formula & system & theory & remark & base-10 logarithm of the per-site forward rate constant in s⁻¹ at 200 °C and unit coverages & base-10 logarithm of the per-site forward rate constant in s⁻¹ at 300 °C and unit coverages & base-10 logarithm of the per-site forward rate constant in s⁻¹ at 400 °C and unit coverages \\
\hline
reaction Ru(hfac)2(CO)2* + O* → Ru(hfac)(CO)2* + CF3C(O)2CHC(CF3)O* on Ru(0001) precovered with 5.0 O per nm² & 1.59 nm² cell, hfac: hexafluoroacetylacetonate & harmonic transition-state theory on rev-vdW-DF2 & this method missed its lab check on clean surfaces' barriers; only an estimate, as no saddle converged; may be too fast, as any rise to the separated fragments isn't counted & -10.8 & -6.5 & -3.5 \\